compound & space group & system & method & remark & energy of substitution [eV] \\
\hline
Mg5 Ni1 Pd4 & P4/mmm & Pt dopant on a Pd site (next to 8 Mg, 1 Ni and 5 Pd), 1/16 substitution & r2SCAN+rVV10 & doubtful: it includes the strain energy of another functional's geometry & -0.41 \\